Calculated properties

- formation of AsH3 and GaBrCl2(H2O) from HBr and GaCl2(AsH2)(H2O) in aqueous solution, un-ionized molecules at 1 M in pure water, without explicit solvation: LC-ωPBE-D3(BJ)/SMD//B3LYP-D4 (remark: checked against only a few measurements) Gibbs energy of reaction at 25 °C -61.6 kJ/mol
- intermetallic PdAl(201) (P213), outer planes as cut: Al/Al/Pd/Pd at depths of 0.0/0.3/0.5/0.7 Å: r²SCAN+rVV10//rev-vdW-DF2 (remark: not checked against measurements) surface energy 2.26 J/m2